Formula; Symmetry; Method; Result
KNaMnI4; P21/m; r²SCAN+U+rVV10; mean spins with what they induce (Mn) 5 μB
RbYSnTe3; #11; r²SCAN+rVV10; "electrons per atom (filled shells, Rb 4p) 6.0; band centre from the valence band top (filled shells, Rb 4p) -11.60 eV; electrons per atom (filled shells, Y 4d) 1.8; electrons per atom (filled shells, Sn 5s) 1.7; band centre from the valence band top (filled shells, Sn 5s) -6.52 eV; electrons per atom (filled shells, Sn 5p) 2.2"
Sr2Cu2In; #15; r²SCAN; formation energy -0.21 eV/atom
FrK2Ag3As2; #166; r²SCAN+rVV10; "electrons per atom (filled shells, K 3p) 6.0; band centre from the valence band top (filled shells, K 3p) -14.50 eV; electrons per atom (filled shells, Ag 4d) 9.8; band centre from the valence band top (filled shells, Ag 4d) -4.09 eV; electrons per atom (filled shells, As 4s) 1.8; band centre from the valence band top (filled shells, As 4s) -9.90 eV"
NbPtGa2; #123; r²SCAN; "plasma frequency 5.15 eV; rms Fermi velocity 5.79 ×10⁵ m/s; resistivity times mean free path 11.5 ×10⁻¹⁶ Ω m²; lowest plasma frequency 4.82 eV; highest plasma frequency 5.31 eV; resistivity times mean free path along best axis 11.3 ×10⁻¹⁶ Ω m²"
Rb2Cd2Te2S; #12; r²SCAN+rVV10; formation energy -0.97 eV/atom
La2SbP; P4/mmm; r²SCAN+rVV10; "reflectance (450 nm) 35 %; reflectance (550 nm) 32 %; reflectance (633 nm) 34 %; reflectance (650 nm) 34 %"
TiNiP; Pnma; r²SCAN; "reflectance (450 nm) 46 %; reflectance (550 nm) 51 %; reflectance (633 nm) 50 %; reflectance (650 nm) 50 %"